First-principles data

Ba5Pt2Ge [I4/mcm]; DFT-r2SCAN; net spin moment with SOC 0.48 μB per formula unit
La2Ni4BiAs3 [No. 115]; DFT-r2SCAN; EFG tensor eigenvalue V_zz for La 3.69 ×10²¹ V/m²; η of the EFG at La 0.19; absolute value of the nuclear quadrupole coupling constant of lanthanum 18.4 MHz; highest La NQR frequency 3.93 MHz; EFG tensor eigenvalue V_zz for Bi -54.9 ×10²¹ V/m²; η of the EFG at Bi 0.00
Pd6Pt3Ga [No. 11]; DFT-r2SCAN; Pd-4d N(E_F) per eV per Pd atom 0.94; Pt-5d N(E_F) per eV per Pt atom 1.52; Ga-4s N(E_F) per eV per Ga atom 0.062; Ga-4p N(E_F) per eV per Ga atom 0.17
Y4Pt [I4/m]; DFT-r2SCAN; mean Y Bader volume 26.3 Å^3; mean Pt Bader volume 37.6 Å^3